Computed values

Bi2SnPd6 [I4mm] by r2SCAN meta-GGA -> electric field gradient V_zz at Sn -1.76 ×10²¹ V/m², η_Q(Sn) 0.00
Zn5PdIr [P4/mmm] by r2SCAN meta-GGA -> unscreened plasma frequency 6.87 eV, RMS Fermi velocity 9.27 ×10⁵ m/s, ρλ 10.3 ×10⁻¹⁶ Ω m², lowest Drude plasma frequency 6.22 eV, largest principal plasma frequency 7.17 eV, ρλ product along the best axis 9.39 ×10⁻¹⁶ Ω m²
Ag3SF [P21/c] by r²SCAN + spin-orbit coupling -> valence-band spin-splitting energy 0.00 meV, linear-in-k valence-band spin-splitting parameter 0.00 eV Å, spin-splitting energy ΔE (CB) 0.00 meV, conduction-band spin-splitting coefficient α 0.00 eV Å
MgZnAl3 [P21/m] by r2SCAN meta-GGA -> 3d-projected electron count per Zn site in the occupied bands 9.9, centroid of the occupied Zn 3d PDOS (E_F = 0) -8.18 eV, 3p-projected electron count per Al site in the occupied bands 2.5, centroid of the occupied Al 3p PDOS (E_F = 0) -4.06 eV
AlIrHf [P-62m] by r2SCAN meta-GGA -> nearest-neighbour bond length d(Ir–Al) 2.54 Å, nearest-neighbour bond length d(Hf–Ir) 2.78 Å
In2Au3Sr2 [Cmcm] by r2SCAN meta-GGA -> avg. Bader vol. (Sr) 19.9 Å^3, avg. Bader vol. (Au) 31.4 Å^3, avg. Bader vol. (In) 23.5 Å^3
AgC2N3 [P3121] by r²SCAN + spin-orbit coupling -> valence-band spin-splitting energy 4 meV, linear-in-k valence-band spin-splitting parameter 0.08 eV Å, spin-splitting energy ΔE (CB) 0.00 meV
YNiPdGe2 [I-4m2] by r2SCAN meta-GGA -> (ρλ)_max (worst transport axis) 13.7 ×10⁻¹⁶ Ω m²
MnMgTeO6 [P-31c] by r²SCAN+U -> bulk modulus K 136 GPa
6H-WCr2Ba3O9 [P63/mmc] by r²SCAN+U -> m_e* (DOS) 5.4 m0, conduction-band effective DOS at 300 K 3.1e+20 per cm³, energy of the next same-spin conduction band above the lowest conduction band 0.00 eV, effective hole mass 8.5 m0, m_h* (DOS) 11 m0, effective density of states for holes at T = 300 K 8.6e+20 per cm³
Pd6CoV [P4/mmm] by r2SCAN meta-GGA -> largest on-site spin moment (sphere-integrated) 2.31 μB
GaSc3 [P63/mmc] by r2SCAN meta-GGA -> bulk modulus K 70 GPa
V4GeAsN2 [P-6m2] by r2SCAN meta-GGA -> avg. Bader vol. (V) 9.1 Å^3, avg. Bader vol. (Ge) 19.6 Å^3, avg. Bader vol. (As) 18.8 Å^3, avg. Bader vol. (N) 10.3 Å^3
NbCo3Ba4O12 [P1] by r²SCAN+U -> avg. Bader charge (Ba) 1.61 e, avg. Bader charge (Co) 1.59 e, avg. Bader charge (Nb) 2.79 e, avg. Bader charge (O) -1.17 e
Os2RaF12 [P-1] by r²SCAN+rVV10 shifted to the HSE06 gap -> n(589 nm) at 48° from the a axis 1.68, refractive index at 589 nm in a direction 15° from the b axis 1.70, refractive index at 589 nm at 37° to the c axis 1.71
C3H3LiMnO6 [P213] by r²SCAN+U+rVV10 -> magnetization M 0.00 μB/atom